DFT results

HSE06 on r2SCAN geometries gives an In atom (bonded to 5 O; 3.71 Å from the defect) at interstitial H (charge +1; as a hydroxyl; nearest metals Zn at 2.5 Å, Ga at 2.6 Å, In at 2.6 Å, Zn at 2.9 Å and In at 3.1 Å) in InGaZnO4 quenched into the amorphous state at 270 K ps⁻¹ (remark: such values missed their lab check, which had only other elements; a learned potential made the glass) a quadrupole coupling C_Q of ¹¹⁵In of 232 MHz. ωB97M-V//ωB97X-D3(BJ) predicts that the gas-phase dissociation Ta(iPr)F4⁺ → Ta(iPr)F3 + F⁺ (remark: not checked against measurements) has a dissociation energy at 0 K of 14.48 eV. HSE06 gives Ca,W-codoped polar orthorhombic ZrO2 (Pca2₁) with 6.25% Ca and 6.25% W on the cation sites (fully relaxed, single Zr28Ca2W2O64 SQS) (remark: not checked against measurements) a mean optical permittivity of 4.69. PBEsol gives monoclinic ZrO2 (P21/c) alloyed with Al and W at 6.25% and 3.12% of the metal sites, respectively (fully relaxed, single Zr29Al2WO64 SQS) (remark: not checked against measurements) a mean optical permittivity of 5.29. r2SCAN gives Zr_{Ta} in LiNbO3-type LiTaO3 a distance from the Zr atom to its nearest neighbour, O (charge +3) of 1.95 Å, a displacement of the Zr atom from the lattice site (charge +3) of 0.32 Å, a distance from the Zr atom to its nearest neighbour, O (charge 0) of 2.00 Å, a displacement of the Zr atom from the lattice site (charge 0) of 0.15 Å, a distance from the Zr atom to its nearest neighbour, O (charge -1) of 2.02 Å and a displacement of the Zr atom from the lattice site (charge -1) of 0.02 Å. ωB97M-V//ωB97X-D3(BJ) predicts that gaseous Ru(O2CH)2 (name: bis(formato)ruthenium) has a change in the cation's energy on relaxing from the neutral's geometry of -0.19 eV. DD-PBE0 on HSE06 geometries predicts that P_{Si} in α-quartz SiO2 (charge 0, spin 1/2, about C2 symmetry, nucleus: Si with 4 O at 1.61 to 1.62 Å, 3.02 Å from the atom with the most spin, mean of 2 alike) (remark: this charge is never the stable one; the isotropic part lacks core polarization) has an isotropic ²⁹Si hyperfine coupling a of 4.63 MHz and an axial ²⁹Si hyperfine coupling b (A∥ = a + 2b) of -1.04 MHz. r2SCAN+rVV10//rev-vdW-DF2 predicts that the TiSi(210) surface reaction SiCl3N(CH3)2* → SiCl2N(CH3)2* + Cl* (Si-terminated slab, cell edges b < c < a) (remark: the same calculation in rev-vdW-DF2 missed its lab check) has an activation barrier from the adsorbed reactant of 0.35 eV and an energy of the transition state relative to the gas-phase reactant of -0.56 eV. r2SCAN+rVV10 predicts that the reaction O-H* + MoO2Br2 → O-MoO2Br* + HBr on Cu2O(100) with 5.6 bridging OH per nm² (a model of copper's native oxide) (1.43 nm² cell) has a H-Br distance at the transition state (a bond that the reaction forms) of 1.79 Å, a Mo-O distance at the transition state (a bond that the reaction forms) of 1.97 Å, a O-H distance at the transition state (a bond that the reaction breaks) of 1.12 Å, a Mo-Br distance at the transition state (a bond that the reaction breaks) of 3.34 Å, a lower bound on the transition state's imaginary frequency of 78 cm-1 and a zero-point correction to the transition-state energy (relative to the separated reactants) of -0.10 eV. LDA on PBEsol geometries gives randomly placed Al atoms on Mo sites in Mo2N [I41/amd] (6.2 per 100 lattice sites, or 9% of the Mo sites) (remark: the perfect host distorts too; even the perfect host changes shape in PBEsol, so it may not keep this structure) a density of states at the Fermi level of 0.53 states/(eV atom). r2SCAN predicts that C on Si's site in Ni2Si [Pnma] has a relaxation volume (192-site supercell) of -3.0 Å³, a distance from the defect atom to the nearest Ni atom of 1.93 Å, a displacement of the C defect atom from the center of its site of 0.36 Å and a Bader charge of the C defect atom of -0.81 e. r2SCAN gives a suspended (0001)-oriented film, 0.21 nm in thickness, of Ru [P63/mmc, #194] (1 monolayer) (remark: this method missed its lab check on elements' work functions; magnetic here, unlike the bulk, perhaps spuriously) a work function of 5.02 eV.